First-principles data

amorphous In-Zn oxide (In:Zn = 1:1), O atom (of a hydroxyl; neighbours In at 2.15 Å (which has 6 O), In at 2.24 Å (5 O), In at 2.36 Å (6 O); H at 1.065 Å; 1.06 Å from the defect) at interstitial H (charge +1; as a hydroxyl; nearest metals In at 2.6 Å, In at 2.6 Å, In at 2.7 Å, In at 2.8 Å and In at 2.8 Å) / LAK ΔSCF on r2SCAN geometries (remark: a learned potential made the glass; includes a lasting rearrangement of the glass; without the cell's charged background, about 0.2 eV higher per unit of positive charge) / O 1s core-level binding energy shift relative to the O average in the defect-free film 1.21 eV
adsorbate-free hexagonal La$_2$O$_3$(0001), surface O atom (bonded to H and 3 La; 0.4 Å above the adsorbate-free surface's top heavy atom) beside reacted acetic acid (split into C2H3O2 (on La) and H (on O)), adsorption density 0.83 nm⁻² / r2SCAN ΔSCF on r2SCAN+rVV10 geometries (remark: its lab check passed, but had no case like this; the substrate's O line converged slowly; other products may be lower; a little less sure, as it converged slowly) / O 1s CLS relative to the substrate component 2.83 eV / core-hole screening contribution to the O 1s BE shift relative to the substrate signal 1.42 eV
anatase (TiO$_2$), vacancy-magnesium pair (V$_\text{O}$–Mg$_\text{Ti}$), charge 0, atom: O with 2 Ti at 1.88 Å and 1 Mg at 2.01 Å, 2.0 Å from the defect / PBEsol ΔSCF on r2SCAN geometries (remark: such values missed their lab check) / O 1s core-level binding energy shift from the defect-free crystal -0.29 eV
SiO$_2$ on Si$_{0.75}$Ge$_{0.25}$(110) biaxially strained to the Si lattice constant, O atom (bonded to 2 Si at 1.62 to 1.63 Å with an angle of 131°; 5.9 Å into the amorphous SiO2 from the interface) in a stack / HSE06 ΔSCF (remark: atoms' shifts narrowly missed their lab check; one small model of the interface) / oxygen 1s binding energy minus its average over the interior of the amorphous SiO$_2$ layer 0.08 eV
HfO2/SiO2 on Si(001) (model 2), O atom (bonded to 2 Si at 1.60 to 1.61 Å with an angle of 140°; 1.9 Å into the amorphous SiO2 from the SiO2/HfO2 interface nearest the channel's upper face) in a stack / r2SCAN ΔSCF on HSE06 geometries (remark: atoms' shifts narrowly missed their lab check; one small model of the interface) / O 1s core-electron binding-energy shift ΔE$_b$ against the interior average of the amorphous SiO$_2$ on the top face of the channel 0.17 eV
amorphous InGaZnO4, O atom (neighbours Zn at 1.94 Å (which has 4 O), Zn at 2.04 Å (4 O), In at 2.16 Å (5 O), In at 2.17 Å (6 O); 3.98 Å from the defect) at an O vacancy (charge 0; the missing O was bonded to 1 In, 1 Ga and 1 Zn; nearest metals Zn at 1.6 Å, Ga at 1.9 Å, In at 1.9 Å, Ga at 2.6 Å and Ga at 3.0 Å) / HSE06 ΔSCF on r2SCAN geometries (remark: not checked against measurements; a learned potential made the glass) / O 1s core-level binding energy shift relative to the O average in the defect-free film -0.81 eV
amorphous phase of In-Ga-Zn-O with 1:1:2 cation stoichiometry, O atom (of those within 4 Å) whose 1s level changes most at an O vacancy holding one H (charge -1; with two electrons trapped on metals) / HSE06 ΔSCF on r2SCAN geometries (remark: not checked against measurements; a learned potential made the glass; without the cell's charged background, about 0.2 eV higher per unit of positive charge; most sites may ionize in a larger cell; most sites include a lasting rearrangement of the glass; most sites are probably less stable than at charge +1) / mean O 1s core-level binding-energy shift over 13 sites (relative to the O mean in the defect-free film) -0.25 eV / O 1s core-level binding energy shift relative to the O average in the defect-free film (minimum over 13 sites) -1.46 eV / highest O 1s core-level shift among 13 sites, relative to the mean O 1s binding energy of the defect-free film 0.70 eV
amorphous Al$_2$O$_3$ film on a β-Ga$_2$O$_3$($\bar{2}$01) substrate, O atom (bonded to 4 Ga at 1.91 to 2.11 Å; 5.9 Å into the β-Ga2O3 from the interface) in a stack / HSE06 ΔSCF (remark: atoms' shifts narrowly missed their lab check; one small model of the interface; the glass has partly ordered) / O 1s core-level shift relative to the mean binding energy inside the β-Ga$_2$O$_3$ 0.02 eV
TiN(111)/o-Hf$_{0.5}$Zr$_{0.5}$O$_2$/TiN(111) heterostructure with extra O at an areal density of 5.6 nm⁻², O atom (bonded to 3 Ti at 2.10 to 2.40 Å and 2 Zr at 2.17 to 2.32 Å; 2.9 Å from the defect's centre; 1.5 Å outside the electrode's outer plane that the polarization points away from) at F on O's site (1.3 Å outside the electrode's outer plane that the polarization points away from) in a stack / r2SCAN ΔSCF (remark: atoms' shifts narrowly missed their lab check; one small model of the interface; the oxide has a head-to-head domain wall) / O 1s CLS vs. the same atom with the defect absent 0.13 eV
atomistic model 3 of SiO$_2$ on the (001) surface of silicon, O atom (bonded to 2 Si at 1.62 to 1.64 Å with an angle of 132°; 3.4 Å from the defect's centre; 1.6 Å into the Si from the interface) at a Si dangling bond (backed by three Si, a model of the Pb1 centre) (charge 0; spin moment 1 μB; 1.1 Å into the Si from the interface) in a stack / r2SCAN ΔSCF on HSE06 geometries (remark: atoms' shifts narrowly missed their lab check; one small model of the interface; the mean of any spin-split line; includes this model's interface dipole) / ΔBE(O 1s) vs. the interior mean of defect-free amorphous SiO$_2$ -1.65 eV
a-Al$_2$O$_3$-coated a-In$_3$GaZn$_2$O$_8$, O atom (bonded to 1 H at 0.97 Å, 1 Al at 1.96 Å and 2 In at 2.19 to 2.46 Å; bonded to the added H; 0.5 Å into the amorphous Al2O3 from the interface) at interstitial H (charge +1; 1.2 Å into the amorphous Al2O3 from the interface) in a stack / r2SCAN ΔSCF on HSE06 geometries (remark: atoms' shifts narrowly missed their lab check; one small model of the interface; includes a wider rearrangement of the stack; includes this model's interface dipole) / ΔBE(O 1s) vs. the interior mean of defect-free amorphous In$_3$GaZn$_2$O$_8$ 2.12 eV
amorphous phase of In-Ga-Zn-O with 1:3:2 cation stoichiometry, O atom (neighbours Ga at 1.82 Å (which has 4 O), Zn at 1.87 Å (4 O), Ga at 1.88 Å (3 O); 3.06 Å from the defect) at an O vacancy (charge 0; the missing O was bonded to 3 Ga; nearest metals Ga at 1.4 Å, Ga at 1.7 Å, Ga at 1.9 Å, Zn at 3.5 Å and Zn at 3.5 Å) / r2SCAN ΔSCF (remark: not checked against measurements; a learned potential made the glass) / O 1s core-level binding energy shift relative to the O average in the defect-free film -0.19 eV
amorphous HfO2 on amorphous In3GaZn2O8, O atom (bonded to 3 Hf at 2.14 to 2.24 Å and 1 In at 2.29 Å; 0.5 Å into the amorphous HfO2 from the interface) in a stack / PBEsol ΔSCF on HSE06 geometries (remark: atoms' shifts narrowly missed their lab check; one small model of the interface; includes this model's interface dipole) / oxygen 1s binding energy minus its average over the interior of the amorphous In$_3$GaZn$_2$O$_8$ layer 0.35 eV / ΔE$_B$(O 1s, initial state) relative to the amorphous In$_3$GaZn$_2$O$_8$ interior mean 0.25 eV / core-hole screening contribution to the O 1s shift with respect to the average line in the interior of the amorphous In$_3$GaZn$_2$O$_8$ 0.10 eV
Ir(111) with one fcc-bound O atom per four top-layer Ir atoms (2×2 periodicity), O atom (bonded to H and C, and to Ir of the surface; donating an H bond to O) of intact adsorbed acetylacetone (enol), adsorption density 0.98 nm⁻² / r2SCAN ΔSCF on r2SCAN+rVV10 geometries (remark: not checked against measurements; a bond of the surface opens) / core-level O 1s binding-energy shift (relative to O bonded to H and C in gaseous Hacac, after adding the adsorbate-free surface's work function) -1.52 eV / initial-state part of the O 1s shift (relative to O bonded to H and C in gaseous Hacac, after adding the adsorbate-free surface's work function) 1.47 eV / final-state (screening) part of the O 1s shift (relative to O bonded to H and C in gaseous Hacac, after adding the adsorbate-free surface's work function) -2.99 eV
amorphous phase of In-Ga-Zn-O with 2:1:3 cation stoichiometry, O atom (of a hydroxyl; neighbours In at 2.12 Å (which has 5 O), Zn at 2.24 Å (5 O), In at 2.28 Å (6 O); H at 1.009 Å; 1.01 Å from the defect) at interstitial H (charge +1; as a hydroxyl; nearest metals Zn at 2.5 Å, In at 2.7 Å, In at 2.7 Å, In at 2.7 Å and Zn at 2.9 Å) / r2SCAN ΔSCF (remark: a learned potential made the glass; includes a lasting rearrangement of the glass; without the cell's charged background, about 0.2 eV higher per unit of positive charge) / O 1s core-level binding energy shift relative to the O average in the defect-free film 1.15 eV
α-cristobalite SiO2(101) with 4.9 single silanols per nm², O atom (in Cl3H2Hf2O3; bonded to H and Hf; accepting an H bond from O) of the adsorbed product of the step Hf-O-H* + HfCl4 → Hf-O-HfCl3* + HCl (earlier: HfCl4 binds at O-H and loses Cl as HCl, then H2O replaces the grafted group's Cl with OH, releasing HCl (three times)), coverage 0.61 per nm² / r2SCAN ΔSCF on r2SCAN+rVV10 geometries (remark: not checked against measurements; the product may have lower forms) / O 1s BE shift from O with 2 bonded H neighbors in H$_2$O vapor -1.73 eV / O 1s XPS shift due to initial-state effects, relative to O with 2 bonded H neighbors in H$_2$O vapor 0.84 eV / final-state term of ΔBE(O 1s) vs. gas-phase H$_2$O (reference O bonded to 2 H) -2.57 eV